Calculated properties

Within ωB97M-V//ωB97X-D3(BJ), the gas-phase dissociative ionization e⁻ + Hf(OMe)4(OH2) → Hf(OMe)4⁺ + H2O + 2 e⁻ (remark: not checked against measurements) is found to have a thermochemical threshold at 0 K of 9.56 eV.